DFT results

- 1L-MgAl2S4/1L-antimonene: r2SCAN+rVV10 with HSE06 band edges CBO (MgAl2S4 − antimonene) 0.429 eV
- 1L-In2Se3-tet/1L-W0.5Mo0.5Te2: r2SCAN+rVV10 with HSE06 band edges CBO (In2Se3-tet − W0.5Mo0.5Te2) -0.331 eV
- 1L-ZrS2/1L-WSe2: r2SCAN+rVV10 with HSE06 band edges CBO (ZrS2 − WSe2) -1.42 eV
- 1L-PtSeS/1L-W0.75Mo0.25Te2: r2SCAN+rVV10 with HSE06 band edges CBO (PtSeS − W0.75Mo0.25Te2) -0.847 eV
- PtSTe on PdS2: r2SCAN+rVV10 with HSE06 band edges CBO (PtSTe − PdS2) 0.201 eV
- 1L-CH/1L-MoSi2N4: r2SCAN+rVV10 with HSE06 band edges CBO (CH − MoSi2N4) 2.56 eV
- PbO on SnS2: r2SCAN+rVV10 with HSE06 band edges (remark: unreliable, as it has next to no gap) CBO (PbO − SnS2) 2.75 eV
- 1L-InSe/1L-HfSe3: r2SCAN+rVV10 with HSE06 band edges CBO (InSe − HfSe3) 0.549 eV
- 1L-ZrS3/1L-GaSe: r2SCAN+rVV10 with HSE06 band edges CBO (ZrS3 − GaSe) -1.25 eV
- ZnPS3 on GaGeTe: r2SCAN+rVV10 with HSE06 band edges CBO (ZnPS3 − GaGeTe) 0.371 eV
- 1L-PbI2/1L-In2Se3-oct: r2SCAN+rVV10 with HSE06 band edges CBO (PbI2 − In2Se3-oct) 1.10 eV
- 1L-YOBr/1L-MoSi2N4: r2SCAN+rVV10 with HSE06 band edges CBO (YOBr − MoSi2N4) 1.41 eV